α-Al2O3 [R-3c], Ga on Al's site next to Zn on Al's site, charge 0, spin 1/2, about C1 symmetry, nucleus: O with 3 Al at 1.84 to 1.92 Å and 1 Zn at 2.16 Å, 2.66 Å from the atom with the most spin by HSE06 (remark: HSE06, which gave the structure, may spread the hole too far) -> isotropic ¹⁷O hyperfine constant A_iso -4.84 MHz, ¹⁷O anisotropic hfi parameter (A∥ − a)/2 -6.65 MHz, ¹⁷O quadrupole coupling constant 2.94 MHz, quadrupole asymmetry parameter 0.22, ∫(ρ↑ − ρ↓) dV over the atom's Voronoi cell 0.036 electrons, atomic s spin population ρs (PAW sphere) 0.001 electrons
baddeleyite-type HfO2, (Ti_Hf + N_O) complex, charge 0, spin 1/2, on the O site with 3 Hf at a mean 2.08 Å, about C1 symmetry, nucleus: O with 3 Hf at 2.13 to 2.22 Å and 1 Ti at 2.29 Å, 2.89 Å from the atom with the most spin by DD-PBE0 on HSE06 geometries (remark: this charge is never the stable one) -> isotropic ¹⁷O hyperfine constant A_iso -7.76 MHz, ¹⁷O anisotropic hfi parameter (A∥ − a)/2 -3.07 MHz, ¹⁷O quadrupole coupling constant -1.30 MHz, ∫(ρ↑ − ρ↓) dV over the atom's Voronoi cell 0.018 electrons
monoclinic ZrO2, point defect Ga_Zr, charge 0, spin 1/2, about C1 symmetry, nucleus: O with 3 Zr at 2.05 to 2.20 Å, 2.73 Å from the atom with the most spin by HSE06 (remark: a lower, rearranged state exists) -> isotropic ¹⁷O hyperfine constant A_iso -10.1 MHz, ¹⁷O anisotropic hfi parameter (A∥ − a)/2 -8.19 MHz, ∫(ρ↑ − ρ↓) dV over the atom's Voronoi cell 0.046 electrons, atomic s spin population ρs (PAW sphere) 0.002 electrons, PAW-sphere p spin population of the atom 0.042 electrons
MgO [Fm-3m], N on O's site next to Ti on Mg's site, charge +2, spin 1/2, about C2v symmetry, nucleus: O with 1 Ti at 2.01 Å and 5 Mg at 2.14 to 2.23 Å, 4.01 Å from the atom with the most spin by r2SCAN on HSE06 geometries (remark: in a test radical the isotropic part was over 25% off the all-electron value) -> isotropic ¹⁷O hyperfine constant A_iso 2.10 MHz, ¹⁷O anisotropic hfi parameter (A∥ − a)/2 0.28 MHz
β-Ga2O3 [C2/m], point defect K_Ga, charge -1, spin 1/2, on the Ga site with 6 O at a mean 2.00 Å, about C1 symmetry, nucleus: O with 3 Ga at 1.85 to 1.97 Å, 2.5 Å from the atom with the most spin by PBEsol on HSE06 geometries (remark: this charge is never the stable one) -> isotropic ¹⁷O hyperfine constant A_iso -25.5 MHz, ¹⁷O anisotropic hfi parameter (A∥ − a)/2 -28.0 MHz, ¹⁷O quadrupole coupling constant 2.56 MHz, ∫(ρ↑ − ρ↓) dV over the atom's Voronoi cell 0.178 electrons
HfZrO4 [Pc], (V_O + Y_Hf) complex, polar orthorhombic phase, Hf and Zr in alternate (001) planes, charge 0, spin 1/2, on the O site with 2 Hf and 1 Zr at a mean 2.11 Å, about C1 symmetry, nucleus: O with 2 Zr at 2.08 to 2.19 Å, 1 Hf at 2.10 Å and 1 Y at 3.02 Å, 4.75 Å from the atom with the most spin by PBEsol on HSE06 geometries -> isotropic ¹⁷O hyperfine constant A_iso -8.35 MHz, ¹⁷O anisotropic hfi parameter (A∥ − a)/2 -2.68 MHz, ¹⁷O quadrupole coupling constant -1.22 MHz, ∫(ρ↑ − ρ↓) dV over the atom's Voronoi cell 0.039 electrons
alpha-quartz SiO2 [P3221], (Zr_Si + Ga_Si) complex, charge 0, spin 1/2, about C1 symmetry, nucleus: O with 1 Ga at 1.93 Å and 1 Zr at 2.05 Å, with the most spin by r2SCAN on HSE06 geometries (remark: HSE06, which gave the structure, may spread the hole too far; in a test radical the isotropic part was over 25% off the all-electron value) -> isotropic ¹⁷O hyperfine constant A_iso -80.6 MHz, ¹⁷O anisotropic hfi parameter (A∥ − a)/2 -107 MHz
bixbyite Y2O3, point defect Ni_Y, charge -2, spin 1/2, on the Y site with 6 O at a mean 2.28 Å, about C1 symmetry, nucleus: O with 1 Ni at 2.01 Å and 3 Y at 2.21 to 2.31 Å, 2.01 Å from the atom with the most spin by PBEsol on HSE06 geometries -> isotropic ¹⁷O hyperfine constant A_iso -0.79 MHz, ¹⁷O anisotropic hfi parameter (A∥ − a)/2 -4.79 MHz, ¹⁷O quadrupole coupling constant -2.99 MHz, ∫(ρ↑ − ρ↓) dV over the atom's Voronoi cell 0.025 electrons